{"compound": "bare C54-phase TiSi₂(001)", "system": "reaction H2 → H* + H*, 1.57 nm² cell, gas at 10 Pa", "method": "transition-state theory on optB88-vdW//r2SCAN+rVV10", "remark": "r2SCAN+rVV10 missed its lab check on barriers; assumes that the H is carried off; the slab has a lower form", "log10 of the net rate per site in s⁻¹ at 150 °C, ignoring competing reactions": 2.2, "log10 of the net rate per site in s⁻¹ at 250 °C, ignoring competing reactions": 2.3, "log10 of the net rate per site in s⁻¹ at 350 °C, ignoring competing reactions": 2.4, "log10 of the net rate per site in s⁻¹ at 450 °C, ignoring competing reactions": 2.4}
{"compound": "amorphous Si3N4 with 4.3 NH2 and 4.3 NH per nm²", "system": "reaction N-H* + Hf(MeCp)2Me2 → N-Hf(MeCp)2Me* + CH4 (Hf(MeCp)2Me2 = dimethylbis(methylcyclopentadienyl)hafnium), 2.33 nm² cell, gas at 10 Pa", "method": "transition-state theory on rev-vdW-DF2//r2SCAN+rVV10", "remark": "this method missed its lab check on sticking probabilities; its edge-sharing tetrahedra may be unusually reactive; one patch of a glass that a learned potential made; the slab has a lower form", "log10 of the net rate per site in s⁻¹ at 150 °C, ignoring competing reactions": -6.4, "log10 of the net rate per site in s⁻¹ at 250 °C, ignoring competing reactions": -5.8, "log10 of the net rate per site in s⁻¹ at 350 °C, ignoring competing reactions": -5.3, "log10 of the net rate per site in s⁻¹ at 450 °C, ignoring competing reactions": -5.0}
{"compound": "amorphous SiO₂ film surface with an areal OH density of 4.1/nm²", "system": "reaction O-H* + ZrCl4 → O-ZrCl3* + HCl, 1.45 nm² cell, gas at 10 Pa", "method": "transition-state theory on r2SCAN+rVV10", "remark": "this method missed its lab check on sticking probabilities; one patch of a glass that a learned potential made; the slab has a lower form", "log10 of the net rate per site in s⁻¹ at 150 °C, ignoring competing reactions": 4.2, "log10 of the net rate per site in s⁻¹ at 250 °C, ignoring competing reactions": 4.2, "log10 of the net rate per site in s⁻¹ at 350 °C, ignoring competing reactions": 4.1, "log10 of the net rate per site in s⁻¹ at 450 °C, ignoring competing reactions": 3.9}
{"compound": "amorphous HfO₂ film surface with an areal OH density of 6.7/nm²", "system": "reaction O-H* + Hf(OtBu)4 → O-Hf(OtBu)3* + tBuOH (Hf(OtBu)4 = tetrakis(tert-butoxo)hafnium) at a full inhibitor layer of aniline (bound by aniline + OH* → C6H6N* + H2O; 4.2 per nm²), 1.19 nm² cell, gas at 10 Pa", "method": "transition-state theory on r2SCAN+rVV10", "remark": "not checked against measurements; a surface atom is drawn up, over an unknown barrier; an unconfirmed saddle; crowded by its periodic images; one patch of a glass that a learned potential made; the separated products may be too high; with estimated vibrations", "log10 of the net rate per site in s⁻¹ at 150 °C, ignoring competing reactions": -24.7, "log10 of the net rate per site in s⁻¹ at 250 °C, ignoring competing reactions": -21.5, "log10 of the net rate per site in s⁻¹ at 350 °C, ignoring competing reactions": -19.4}
{"compound": "bare Cu(111)", "system": "reaction [C6H4N3]* + Ru(EtCp)2 → EtCp* + [C6H4N3]Ru(EtCp)* (Ru(EtCp)2 = bis(ethylcyclopentadienyl)ruthenium) at a full inhibitor layer of benzotriazole (bound by benzotriazole → C6H4N3* + ½ H2; 4.7 per nm²), 1.48 nm² cell, gas at 10 Pa", "method": "transition-state theory on r2SCAN+rVV10", "remark": "not checked against measurements; a surface atom is drawn up, over an unknown barrier; from a constrained structure, not a true saddle; the final products' energy is unknown; with estimated vibrations", "log10 of the net rate per site in s⁻¹ at 150 °C, ignoring competing reactions": -69.4, "log10 of the net rate per site in s⁻¹ at 250 °C, ignoring competing reactions": -56.3, "log10 of the net rate per site in s⁻¹ at 350 °C, ignoring competing reactions": -47.3}
{"compound": "bare Mo(110) slab", "system": "reaction HfCl4 → HfCl3* + Cl* at a full inhibitor layer of butylphosphonic acid (bound by BuPO3H2 → PC4H10O3* + ½ H2; 5.9 per nm²), less one molecule per cell,, 1.54 nm² cell, gas at 10 Pa", "method": "transition-state theory on r2SCAN+rVV10", "remark": "not checked against measurements; a lower path may exist; an unconfirmed saddle; the product can fall back, so it assumes a further step that takes 1 s; the reference layer relaxed to a lower form; the top may be a constrained point on the way into the layer; with estimated vibrations", "log10 of the net rate per site in s⁻¹ at 150 °C, ignoring competing reactions": -27.1, "log10 of the net rate per site in s⁻¹ at 250 °C, ignoring competing reactions": -24.5, "log10 of the net rate per site in s⁻¹ at 350 °C, ignoring competing reactions": -22.7}
{"compound": "bare Ru(0001)", "system": "reaction HfCpCl3 → Hf(C5H5)Cl2* + Cl* (HfCpCl3 = trichloro(cyclopentadienyl)hafnium) at a full inhibitor layer of butanethiol (bound by BuSH → C4H9S* + ½ H2; 5.7 per nm²), less one molecule per cell,, 1.57 nm² cell, gas at 10 Pa", "method": "transition-state theory on optB88-vdW//r2SCAN+rVV10", "remark": "not checked against measurements; from a constrained structure, not a true saddle; the inhibitors move aside, over an unknown barrier; the product can fall back, so it assumes a further step that takes 1 s; the top may be a constrained point on the way into the layer; with estimated vibrations", "log10 of the net rate per site in s⁻¹ at 150 °C, ignoring competing reactions": -17.3, "log10 of the net rate per site in s⁻¹ at 250 °C, ignoring competing reactions": -16.8, "log10 of the net rate per site in s⁻¹ at 350 °C, ignoring competing reactions": -16.4}
{"compound": "hydroxylated wz-ZnO(0001) slab with a bridging OH surface density of 5.6 nm⁻²", "system": "reaction SiMe3(NMe2) → SiMe3* + NMe2* (SiMe3(NMe2) = (dimethylamino)trimethylsilane), 1.08 nm² cell, gas at 10 Pa", "method": "transition-state theory on r2SCAN+rVV10", "remark": "this method missed its lab check on sticking probabilities; includes a rearrangement of the surface; other bonds change too; the polar slab has an unscreened field; the product can fall back, so it assumes a further step that takes 1 s; the saddle may be that of another motion", "log10 of the net rate per site in s⁻¹ at 150 °C, ignoring competing reactions": 0.8, "log10 of the net rate per site in s⁻¹ at 250 °C, ignoring competing reactions": 0.0, "log10 of the net rate per site in s⁻¹ at 350 °C, ignoring competing reactions": -0.9, "log10 of the net rate per site in s⁻¹ at 450 °C, ignoring competing reactions": -2.8}
{"compound": "native oxide of tungsten, modeled as amorphous WO₃ with 4.1 OH per nm²", "system": "reaction O-H* + Hf(NMe2)4 → O-Hf(NMe2)3* + HNMe2 (Hf(NMe2)4 = tetrakis(dimethylamido)hafnium) at a full inhibitor layer of acetic acid (bound by AcOH + OH* → C2H3O2* + H2O; 3.4 per nm²), 1.46 nm² cell, gas at 10 Pa", "method": "transition-state theory on optB88-vdW//r2SCAN+rVV10", "remark": "not checked against measurements; from a constrained structure, not a true saddle; may be too low, as electrons probably enter the slab's coarsely sampled conduction band; one patch of a glass that a learned potential made; the true top may be higher; with estimated vibrations", "log10 of the net rate per site in s⁻¹ at 150 °C, ignoring competing reactions": 4.1, "log10 of the net rate per site in s⁻¹ at 250 °C, ignoring competing reactions": 3.3, "log10 of the net rate per site in s⁻¹ at 350 °C, ignoring competing reactions": 2.0}
{"compound": "bare W(110) slab", "system": "reaction SiH(NMe2)3 → SiH(NMe2)2* + NMe2* (SiH(NMe2)3 = tris(dimethylamino)silane) at a full inhibitor layer of butanethiol (bound by BuSH → C4H9* + S* + ½ H2; 2.7 per nm²), 1.48 nm² cell, gas at 10 Pa", "method": "transition-state theory on r2SCAN+rVV10", "remark": "not checked against measurements; an unconfirmed saddle; the inhibitors move aside, over an unknown barrier; the product can fall back, so it assumes a further step that takes 1 s; with estimated vibrations", "log10 of the net rate per site in s⁻¹ at 150 °C, ignoring competing reactions": -26.9, "log10 of the net rate per site in s⁻¹ at 250 °C, ignoring competing reactions": -25.0, "log10 of the net rate per site in s⁻¹ at 350 °C, ignoring competing reactions": -23.7}
{"compound": "bare Si₀.₅Ge₀.₅(100) in the p(2×2) buckled-dimer reconstruction", "system": "reaction AsH3 → AsH2* + H*, 1.22 nm² cell, gas at 10 Pa", "method": "transition-state theory on optB88-vdW//r2SCAN+rVV10", "remark": "r2SCAN+rVV10 missed its lab check on sticking probabilities; a by-product's leaving isn't counted; a lower path may exist; one random arrangement of the alloy; the product can fall back, so it assumes a further step that takes 1 s", "log10 of the net rate per site in s⁻¹ at 150 °C, ignoring competing reactions": 4.4, "log10 of the net rate per site in s⁻¹ at 250 °C, ignoring competing reactions": 2.7, "log10 of the net rate per site in s⁻¹ at 350 °C, ignoring competing reactions": 0.5, "log10 of the net rate per site in s⁻¹ at 450 °C, ignoring competing reactions": -1.1}
{"compound": "amorphous Al2O3 with 7.2 OH per nm²", "system": "reaction W(CO)6 → W(CO)5* + CO at a full inhibitor layer of aniline (bound by aniline + OH* → C6H6N* + H2O; 4.5 per nm²), less one molecule per cell,, 1.11 nm² cell, gas at 10 Pa", "method": "transition-state theory on optB88-vdW//r2SCAN+rVV10", "remark": "not checked against measurements; from a constrained structure, not a true saddle; one patch of a glass that a learned potential made; the slab has a lower form; with estimated vibrations", "log10 of the net rate per site in s⁻¹ at 150 °C, ignoring competing reactions": -25.6, "log10 of the net rate per site in s⁻¹ at 250 °C, ignoring competing reactions": -20.8, "log10 of the net rate per site in s⁻¹ at 350 °C, ignoring competing reactions": -17.6}